DFT results

r²SCAN gives a neutral aluminum vacancy (site 3 of 6) in triclinic Al₃As₂Sb in P1 (relative to the pure elements, supercell of 24 atoms) (remark: doubtful) a defect formation energy of 3.65 eV.

rev-vdW-DF2 gives neutral interstitial iodine in rhombohedral Ra₂AsI in R3̄m (28-atom supercell) (remark: doubtful: differences from other cells or methods may come from unequal k-meshes, smearings or other settings) a largest spin moment on one atom of 0.270 μB.

r²SCAN gives Y3Se in C2/m a lattice constant a of 6.599 Å, a lattice constant b of 3.811 Å, a lattice constant c of 9.793 Å, a density of 4.784 g/cm³, a mean distance to the nearest neighbour of 3.067 Å and a mean distance from Y to its 6 nearest neighbours of 3.398 Å.

r²SCAN gives a neutral Ti-on-Ga antisite (site 1 of 2) in TiGa6 in P63/mmc (28-atom cell) (remark: doubtful: the average over energy may be far from the value at the Fermi level itself, and can even change the other way) a density of states within about 0.4 eV of the Fermi level of 0.382 states/eV per atom.

r²SCAN predicts that a neutral interstitial hydrogen atom in trigonal strontium hafnium vanadium oxide (Sr₃HfV₂O₉) in P3̄m1 (30-atom supercell) has a largest shift of a host atom of 0.204 Å.

r²SCAN+D3(BJ) gives a two-dimensional structure of monoclinic niobium tungsten sulfide (NbW₄S₁₀) in Cm (2 layers thick) a density of states within about 0.2 eV of the Fermi level of 0.241 states/eV per atom.

HSE06 gives a neutral interstitial nitrogen atom in cubic ordered Ba₀.₇₅Sr₀.₂₅Au in Im3̄m (relative to the pure elements, supercell of 32 atoms) (remark: doubtful: it includes the strain energy of another functional's geometry) a defect formation energy of 0.63 eV.

GGA-PBEsol predicts that the (110) surface plane of tetragonal MoFe₂Pt₃ intermetallic in P4/mmm (film 7.6 angstroms in thickness) has a net moment of 1.09 μB/atom.

GGA-PBEsol gives a neutral Au-on-In antisite in CaAu2In in Fm-3m (32-atom cell) a density of states within about 0.4 eV of the Fermi level of 0.361 states/eV per atom.

LDA gives the (112̄0) surface plane of hexagonal calcium gold arsenide (CaAuAs) in P6₃mc (film 4.4 angstroms in thickness) a calculated band gap of 0.43 eV.

GGA-PBEsol predicts that orthorhombic La₂TaN₃O in Immm has an energy of formation of -1.86 eV/atom.

HSEsol+SOC predicts that the (001) surface plane of tetragonal nickel germanide (NiGe) in P4/nmm (film 9.6 angstroms in thickness) (remark: doubtful: it includes the strain energy of another functional's geometry) has a surface energy of 1.72 J/m2.